With HSE06 hybrid DFT, we obtain for Ta on Hf's site in monoclinic HfO2 [P21/c] (charge 0, spin 1/2, about C1 symmetry, nucleus: Hf with 7 O at 2.05 to 2.25 Å, 3.44 Å from the atom with the most spin) (remark: hardly checked against measurements for such a metal; the isotropic part lacks core polarization) an isotropic component of the ¹⁷⁷Hf hyperfine tensor of 9.51 MHz and a ¹⁷⁷Hf dipolar HFC A_dip (A∥ = A_iso + 2A_dip) of 0.29 MHz.